Computed values

MgMnCu2N (P4/mmm, #123) was studied in TM, where its density of states within about 0.4 eV of the Fermi energy equals 0.337 states/eV per atom and its max. atomic spin moment ms equals 2.609 μ_B.
Within LDA, HfZr2PdNi3P4 (Pm) is found to have a density of states within about 0.4 eV of the Fermi energy of 0.346 states/eV per atom.
Within LAK, PtTe2O6F2 (P-3, #147) is found to have a density of states within about 0.4 eV of the Fermi energy of 0.417 states/eV per atom.
Within rev-vdW-DF2, HfTi2Te6 (P-31m, #162) (P-31m-type order, 67% pairs of dissimilar atoms) is found to have a density of states within about 0.4 eV of the Fermi energy of 0.508 states/eV per atom.